Calculated properties

formula; symmetry; case; method; remark; result; experiment
La-Pt-Zn compound La3Pt8Zn; Cm, No. 8; neutral Va_La center (next to 1 La, 12 Pt and 3 Zn), 36-atom cell; HSE06; -; density of states within about 0.4 eV of the Fermi level 0.393 states/eV per atom; -
La-Rh-Ni-Al compound La2RhNi8Al; Cmmm, No. 65; neutral Va_Ni center (next to 1 Al, 3 La, 7 Ni and 1 Rh), 36-atom cell; PBEsol; -; density of states within about 0.4 eV of the Fermi level 1.032 states/eV per atom; -
ordered Zr3Ga0.5Al0.5; P-6m2, No. 187; neutral Ga_Zr center (site 1 of 2), 48-atom cell; SG4; -; density of states within about 0.4 eV of the Fermi level 0.908 states/eV per atom; -
Au-Ag-Ga compound Au5Ag6Ga; C2/m, No. 12; neutral Ag_Au center (next to 6 Ag, 4 Au and 2 Ga), 36-atom cell; PBEsol; -; density of states within about 0.4 eV of the Fermi level 0.289 states/eV per atom; -
FePt4Ni3; P4mm; neutral Ni vacancy (next to 2 Fe, 6 Ni and 4 Pt), 32-atom cell; r2SCAN; -; "density of states within about 0.4 eV of the Fermi level 0.890 states/eV per atom; spin polarisation near the Fermi level -51.68 %; net spin moment of the cell 27.67 μB; largest spin moment on one atom 3.447 μB"; -
La6SnO12 (lanthanum tin oxide); R-3, No. 148; neutral Va_O center (next to 1 Sn), 38-atom cell; PBEsol; -; density of states within about 0.4 eV of the Fermi level 0.852 states/eV per atom; -
Ti-Ta-Nb-Mo compound TiTaNbMo6; Fmm2, No. 42; Hf_Nb center, 1 in 4; optB88-vdW; -; density of states within about 0.4 eV of the Fermi level 0.753 states/eV per atom; -
CaLa2Cu4Si4 (calcium lanthanum copper silicide); Immm, No. 71; neutral Va_La center, 33-atom cell; PBEsol; -; density of states within about 0.4 eV of the Fermi level 0.480 states/eV per atom; -
2H-niobium disulfide; P63/mmc, No. 194; As_S center, 1 in 16; r2SCAN; doubtful: the cells may differ in a second way, such as a distortion that only some of them made, so their differences needn't come from the stated change; density of states within about 0.4 eV of the Fermi level 0.577 states/eV per atom; -
La3Cu; P4/mmm; Y substituting for La (12-fold site), 1 in 24; PBEsol; -; density of states within about 0.4 eV of the Fermi level 1.293 states/eV per atom; -
LaPd4Zn8; C2/m; Cd substituting for Zn (14-fold site), 1 in 16; HSE12s; -; density of states within about 0.4 eV of the Fermi level 0.399 states/eV per atom; -
Sr-Ca-Mg compound SrCa6Mg2; P4/mmm, No. 123; La_Ca center (site 2 of 3), 1 in 24; HSE12; -; density of states within about 0.4 eV of the Fermi level 0.811 states/eV per atom; -
manganese aluminum; Pm-3m, No. 221; -; r2SCAN+rVV10; -; "density of states within about 0.4 eV of the Fermi level 0.506 states/eV per atom; spin polarisation near the Fermi level -39.46 %; largest spin moment on one atom 3.381 μB"; MnAl (τ, P4/mmm): ordered moment = 1.94 μB (for Mn)
Nb-W-Mo compound Nb3W3Mo; Cm, No. 8; -; PBEsol; -; density of states within about 0.4 eV of the Fermi level 0.600 states/eV per atom; -
La6RhCo; R-3; Ni substituting for Rh, 1 in 4; SOGGA; -; density of states within about 0.4 eV of the Fermi level 1.187 states/eV per atom; -
CuBa2O2F2; I4/mmm, No. 139; neutral Va_F center, 35-atom cell; HSE12; -; density of states within about 0.4 eV of the Fermi level 0.069 states/eV per atom; -
TaMoC2 (tantalum molybdenum carbide); P-3m1, No. 164; B_C center, 1 in 18; HSE06; -; density of states within about 0.4 eV of the Fermi level 0.427 states/eV per atom; -
Nb-Re-W-Mo compound Nb8ReWMo2; C2/m, No. 12; -; PBEsol; -; "density of states within about 0.4 eV of the Fermi level 0.778 states/eV per atom; energy of mixing from Nb4WMo and Nb4ReMo in the Cmmm structure -1.480 meV/atom"; -
IrB3; P63/mmc; C substituting for B (6-fold site), 1 in 54; mBEEF; -; density of states within about 0.4 eV of the Fermi level 0.391 states/eV per atom; -
MgYAgCu; F-43m; neutral Ag vacancy, 32-atom cell; BLYP; -; density of states within about 0.4 eV of the Fermi level 0.688 states/eV per atom; -
BaNi4O8; R-3m; Sn substituting for Ni (site 1 of 2), 1 in 8; PBEsol; doubtful: the cells may differ in a second way, such as a distortion that only some of them made, so their differences needn't come from the stated change; "density of states within about 0.4 eV of the Fermi level 0.464 states/eV per atom; spin polarisation near the Fermi level 57.55 %"; -
Sc2Co3Si (scandium cobalt silicide); P63/mmc, No. 194; -; HSE06; -; density of states within about 0.4 eV of the Fermi level 0.404 states/eV per atom; -
BaMoO3; R-3m; -; PBEsol; -; "density of states within about 0.4 eV of the Fermi level 0.413 states/eV per atom; spin polarisation near the Fermi level 29.63 %; largest spin moment on one atom 0.521 μB"; -
Zr4C3P; R-3m; -; HSE06; -; density of states within about 0.4 eV of the Fermi level 0.135 states/eV per atom; -
Mg-Pt-Pd compound Mg2PtPd; Cmmm, No. 65; -; LAK; -; density of states within about 0.4 eV of the Fermi level 0.222 states/eV per atom; -
lanthanum aluminum germanide; P63/mmc, No. 194; -; HSE06; doubtful; density of states within about 0.4 eV of the Fermi level 0.271 states/eV per atom; -
Ca-Pd-Ga compound Ca5PdGa2; Fmmm, No. 69; -; HSE06; doubtful: it relaxed to a cell whose proportions differ from the given one's by over 8%; density of states within about 0.4 eV of the Fermi level 0.582 states/eV per atom; -
TaHf2S3Te3; -; atomically thin sheet; PBEsol; -; density of states within about 0.4 eV of the Fermi level 0.411 states/eV per atom; -
V-Mo-Pt compound V4MoPt5; P4/mmm, No. 123; -; PBEsol; -; density of states within about 0.4 eV of the Fermi level 0.811 states/eV per atom; -
GaMo2C MAX phase; -; W_Mo center, 1 in 16; rMS-RPBEl; -; density of states within about 0.4 eV of the Fermi level 0.567 states/eV per atom; -
V3Cr2Al2; R-3m; neutral Al-on-V antisite (next to 6 Al, 4 Cr and 4 V), 28-atom cell; r2SCAN; doubtful; "density of states within about 0.4 eV of the Fermi level 0.539 states/eV per atom; spin polarisation near the Fermi level 8.66 %; net spin moment of the cell 5.387 μB; largest spin moment on one atom 2.433 μB"; -
Al2CuIr2FeTi2; P-4m2, No. 115; Zn_Cu center, 1 in 4; r2SCAN+rVV10; -; density of states within about 0.4 eV of the Fermi level 0.379 states/eV per atom; -